When GaAl3O6 (R-3) is calculated with r2SCAN meta-GGA, the shear modulus is 145 GPa, the modulus of elasticity is 366 GPa, the Poisson's ratio σ is 0.26, the crystal density is 4.66 g cm⁻³, the hydrostatic bulk modulus is 251 GPa and the universal elastic anisotropy (AU) is 0.19. We ran r2SCAN meta-GGA on monoclinic F4OZn3 (Cc) and found that its single-crystal elastic constant C46 is 6.3 GPa. We ran r2SCAN meta-GGA on tetragonal GaRh2Sc (P4/mmm) and found that its main component Vzz of the EFG tensor at Ga is 2.76 ×10²¹ V/m², its Ga quadrupolar asymmetry parameter ηQ is 0.00, its magnitude of CQ(Ga) is 11.4 MHz and its highest zero-field quadrupole resonance frequency of the Ga nuclei is 5.71 MHz. When orthorhombic MoNiO9P2Zn (Pnma) is calculated with r²SCAN+U, the zinc 3d occupation number per atom is 10, the band center ε_3d − E_VBM of occupied Zn states is -6.59 eV, the nickel 3d occupation number per atom is 8.2, the band center ε_3d − E_VBM of occupied Ni states is -3.63 eV, the molybdenum 4d occupation number per atom is 3.7 and the band center ε_4d − E_VBM of occupied Mo states is -4.21 eV. We ran r2SCAN meta-GGA on tetragonal AlC4Ti8 (I4/m) and found that its ρλ product along the least favorable axis is 31.1 ×10⁻¹⁶ Ω m². Measurements on MgTe (phase not stated) find a formation enthalpy of -209.3 kJ/mol, or -1.085 eV/atom (298.15 K). We ran r²SCAN+rVV10 on cubic MgTe (Pm-3n) and found that its formation energy per atom is -0.89 eV per atom. We ran r2SCAN meta-GGA on monoclinic ordered CaGe0.5Si0.5 (P21/m) and found that its Re εr at 633 nm wavelength is 13 and its imaginary dielectric function ε2(633 nm) is 6.3. We ran r2SCAN meta-GGA on tetragonal GaIr2SbTa2 (I-42d) and found that its tantalum 5d occupation number per atom is 3.8, its band center ε_5d − E_VBM of occupied Ta states is -2.34 eV, its iridium 5d occupation number per atom is 7.9, its band center ε_5d − E_VBM of occupied Ir states is -3.26 eV, its gallium 4s occupation number per atom is 1.2 and its band center ε_4s − E_VBM of occupied Ga states is -6.56 eV. When orthorhombic Pt3Sn5Y2 (Ibam) is calculated with r2SCAN meta-GGA, the DOS at EF with SOC is 0.33 per eV per atom. When NiAs-type AuSn is calculated with r2SCAN meta-GGA, the gold 5d occupation number per atom is 9.6, the Au 5d-band center vs. EF (occupied states) is -5.22 eV, the tin 5s occupation number per atom is 1.7, the Sn 5s-band center vs. EF (occupied states) is -7.13 eV, the tin 5p occupation number per atom is 2.6 and the Sn 5p-band center vs. EF (occupied states) is -3.49 eV. When tetragonal CInScZr2 (P4/mmm) is calculated with r2SCAN meta-GGA, the main component Vzz of the EFG tensor at C is 0.62 ×10²¹ V/m² and the C quadrupolar asymmetry parameter ηQ is 0.00. When monoclinic C2NO3Y6 (C2/m) is calculated with r2SCAN meta-GGA, the Y–C nearest-neighbor distance is 2.43 Å, the Y–N nearest-neighbor distance is 2.43 Å and the Y–O nearest-neighbor distance is 2.49 Å.